Computed values

Compound & System & Method & Remark & Result \\
\hline
otherwise H-covered Ge(110) & band of the rock of PH2 bonded to Ge (one mode per cell) at the reacting site after the step PH3(g) → PH2* + H* (at two bonded surface atoms (bare Ge and bare Ge)), 1.4 nm² cell & rev-vdW-DF2 & not checked against measurements; the product may have lower forms & infrared intensity (per cell, field normal to the surface) 0.0 km/mol \\
gas-phase reaction MoF3(OH)2 → MoF2(OH)2 + F & - & ωB97M-V//PBE0-D3(BJ) in PySCF & - & bond dissociation enthalpy at 298 K 424.9 kJ/mol \\
SiH$_2$Cl$_2$* → SiHCl$_2$* + H* on Si-terminated C54-TiSi$_2$(111) (8.8 preadsorbed Si/nm²) & A = 1.36 nm² & r2SCAN+rVV10//rev-vdW-DF2 & not checked against measurements & reaction energy (each species adsorbed separately) -0.71 eV \\
NbCl$_5$(OH$_2$)⁻(g) → NbCl$_4$(OH$_2$)(g) + Cl⁻(g) & - & ωB97M-V//ωB97X-D3(BJ) & not checked against measurements & dissociation energy at 0 K 2.40 eV \\
gas-phase dissociative ionization e⁻ + GeCl(OMe) → GeCl + OCH3⁺ (rearranged) + 2 e⁻ & - & r2SCAN-D4//ωB97X-D3(BJ) & not checked against measurements & thermochemical threshold energy at 0 K 11.21 eV \\
diamond cubic Si & interstitial H atom, charge 0, spin 1/2, about D3d symmetry, nucleus: H with 2 Si at 1.62 Å, part of the defect, 1.62 Å from the atom with the most spin & PBEsol on HSE06 geometries & this charge is never the stable one; probably depends on the cell's size & isotropic ¹H hyperfine coupling a -16.4 MHz; axial ¹H hyperfine coupling b (A∥ = a + 2b) 7.34 MHz; net spin on the atom (in its Voronoi cell) 0.050 electrons \\
non-crystalline Ga$_2$O$_3$ & Ga atom (bonded to 5 O; 3.51 Å from the defect) at interstitial H (charge -1; as H on metal; nearest metals Ga at 1.6 Å, Ga at 2.1 Å, Ga at 2.8 Å, Ga at 2.8 Å and Ga at 3.5 Å) & r²SCAN & not checked against measurements; a learned potential made the glass; usually not the lowest form at this charge; without the cell's charged background, about 0.2 eV higher per unit of positive charge; with the core hole its sign may differ & initial-state Ga 1s binding-energy shift (relative to its element's mean in the defect-free film) -0.29 eV; initial-state Ga 1s binding-energy shift (relative to the same atom without the defect) -0.10 eV \\
amorphous TiO$_2$ with 4.1 OH/nm² & MoO2Cl2 adsorbed on a full inhibitor layer of (dimethylamino)trimethylsilane (bound by SiMe3(NMe2) + H* → SiC3H9* + C2H7N; 3.4 per nm²), 1.46 nm² supercell, gas pressure 10 Pa & transition-state theory on r2SCAN+rVV10 & not checked against measurements; one patch of a glass that a learned potential made; with estimated vibrations & log10 of the equilibrium fractional coverage by the intact molecule, ignoring reactions (400 °C) -9.9 \\
perfect crystal of fcc Cu & pulled normal to (113) at 0 K with the lateral lattice held and no shear, in its smallest cell, which allows no slip & PBEsol & not checked against measurements & ideal tensile strength (the highest normal stress) 24.0 GPa \\
the reaction cyclo[CH2CH2CH2CH2CH2]* → cyclo[CH2CH2CH2CH2CH]* + H* on Mo(321) & - & r2SCAN+rVV10//rev-vdW-DF2 & not checked against measurements & reaction energy (each species adsorbed separately) -1.13 eV \\
Si4O5N2 on Si(001) & Si dangling bond (backed by three Si, a model of the Pb1 centre) near the interface, 1.1 Å into the Si from interface 2 & TASK & one site in one model; shallow levels aren't counted & stable charge with the Fermi level at the VBM of Si 0.00 e; stable charge with the Fermi level at the CBM of Si -1 e \\
pristine (111) facet of bixbyite-phase In$_2$O$_3$ & etch step CHF3(g) → CHF2 (on 1 O) + F (on 2 In) (CHF3 breaking its C-F bond), in-plane cell area of 1.78 nm² & transition-state theory on r2SCAN+rVV10 & not checked against measurements & log10 of the rate of crossing the barrier in s⁻¹ (from the gas at 1 Torr, per free site, 25 °C) -17.5; log10 of the rate of crossing the barrier in s⁻¹ (from the gas at 1 Torr, per free site, 250 °C) -8.7; log10 of the rate of crossing the barrier in s⁻¹ (from the gas at 1 Torr, per free site, 600 °C) -3.7; log10 of the rate constant of crossing the barrier in s⁻¹ (from the adsorbed state, 25 °C) -16.6; log10 of the rate constant of crossing the barrier in s⁻¹ (from the adsorbed state, 250 °C) -3.6; log10 of the rate constant of crossing the barrier in s⁻¹ (from the adsorbed state, 600 °C) 3.3 \\